Simulation summary

With r2SCAN+rVV10, we obtain for Br₁₂Ca₇Se [R3̄, #148] a mean electron effective mass of 0.82 electron masses. With r2SCAN+rVV10, we obtain for C₆H₁₀S₂ [P2₁/c, #14] a mean electron effective mass of 0.84 electron masses. Calculations on C10H11N3O3 [P-1] with r2SCAN+rVV10 yield a mean electron effective mass of 7.20 electron masses. Calculations on wurtz-stannite AgCd2GaSe4 [Pmn21] with r2SCAN+rVV10 yield a mean electron effective mass of 0.11 electron masses. Calculations on Cl₄H₂RbTl [I422, #97] with r2SCAN+rVV10 yield a mean electron effective mass of 0.63 electron masses. With DFT-r2SCAN, we obtain for Ca3V2O3S4 [P63] a mean electron effective mass of 4.20 electron masses. With DFT-r2SCAN, we obtain for CsF₆KPd [P3m1, #156] a mean electron effective mass of 8.70 electron masses. Calculations on C₆H₁₇NO₂P₂ [P1̄, #2] with r2SCAN+rVV10 yield a mean electron effective mass of 1.20 electron masses. Calculations on BiCl₃ [P3̄1m, #162] with r2SCAN+rVV10 yield a mean electron effective mass of 0.83 electron masses. With r2SCAN+rVV10, we obtain for Th3As4 [I-43d] a mean electron effective mass of 0.35 electron masses. With DFT-HSE06, we obtain for IrMgO₄ [P2₁/c, #14] a mean electron effective mass of 0.88 electron masses. With r2SCAN+rVV10, we obtain for AlIn₂Se₆Y [C2/c, #15] a mean electron effective mass of 0.67 electron masses. Calculations on BiCs₂O₄Tl [I4̄, #82] with DFT-r2SCAN yield a mean electron effective mass of 1.10 electron masses. With r2SCAN+U, we obtain for Bi₂MgMnO₆ [R3, #146] a mean electron effective mass of 0.98 electron masses. Calculations on Be₂F₈Rb₃Tl [P3̄m1, #164] with DFT-r2SCAN yield a mean electron effective mass of 2.10 electron masses. With DFT-r2SCAN, we obtain for N₄Sr₃U [P2/c, #13] a mean electron effective mass of 8.90 electron masses. With r2SCAN+U, we obtain for F₆GeRb₂V [Fm3̄m, #225] a mean electron effective mass of 0.88 electron masses. Calculations on ordered Ba₀.₅Ca₀.₅Te [Pmmn, #59] with r2SCAN+rVV10 yield a mean electron effective mass of 0.39 electron masses. With r2SCAN+rVV10, we obtain for Sr(ClO₄)₂·4H₂O [P1̄, #2] a mean electron effective mass of 0.57 electron masses. Calculations on C12H12Ag2N8Zn [P-421c] with r2SCAN+rVV10 yield a mean electron effective mass of 4.30 electron masses. Calculations on Cl₃KPb [Cmcm, #63] with r2SCAN+rVV10 yield a mean electron effective mass of 0.69 electron masses. With r2SCAN+rVV10, we obtain for Mg2In2SeS4 [P-3m1] a mean electron effective mass of 0.21 electron masses. With r2SCAN+rVV10, we obtain for CdFrS₃Y [Cmcm, #63] a mean electron effective mass of 0.43 electron masses. With r2SCAN+U, we obtain for As₂O₉Pb₂V [P2₁/c, #14] a mean electron effective mass of 3.50 electron masses. Calculations on AuBaLaSeTe₂ [Cmcm, #63] with r2SCAN+rVV10 yield a mean electron effective mass of 0.63 electron masses. Calculations on CrFFeO₄ [C2/c, #15] with r2SCAN+U yield a mean electron effective mass of 3.10 electron masses. With r2SCAN+rVV10, we obtain for Cl₄GeTl₂ [I4/mmm, #139] a mean electron effective mass of 0.31 electron masses. With DFT-r2SCAN, we obtain for F₆HK₂Tl [P1̄, #2] a mean electron effective mass of 0.92 electron masses. With r2SCAN+U, we obtain for Sr2ScWO6 [P-1] a mean electron effective mass of 0.85 electron masses. Calculations on C16H32N6NiO14 [P-1] with r2SCAN+rVV10 yield a mean electron effective mass of 11.00 electron masses. With DFT-r2SCAN, we obtain for Sm2Ti2O7 [Fd-3m] a mean electron effective mass of 1.20 electron masses. Calculations on Fr₂I₆W [Fm3̄m, #225] with r2SCAN+U+rVV10 yield a mean electron effective mass of 4.80 electron masses.